pristine (0001) facet of β-phase Si3N4, surface N atom (bonded to 2 Si, and to Si of the adsorbate; 0.2 Å below the adsorbate-free surface's top heavy atom) beside reacted SiH2(NHtBu)2 (split into C8H19N2Si (on N and Si), H (on Si) and 2 × H (on N)), adsorbed at a surface density of 0.67 × 10¹⁴ per cm² / HSE06 ΔSCF on r2SCAN+rVV10 geometries (remark: its lab check passed, but had no case like this; the surface is metastable, as it has a lower form; other products may be lower) / N 1s BE (vs. E_vac of the adsorbate-free surface, one-point calibration to experiment) 402.68 eV / ΔBE(N 1s) vs. the substrate peak 0.02 eV
pristine (-111) facet of m-HfO2, N atom (bonded to 2 C and Sn; one of 2 alike) of intact adsorbed Sn(NMe2)4, adsorbed at a surface density of 0.76 × 10¹⁴ per cm² / HSE06 ΔSCF on r2SCAN+rVV10 geometries (remark: its lab check passed, but had no case like this) / N 1s BE (vs. E_vac of the adsorbate-free surface, one-point calibration to experiment) 402.47 eV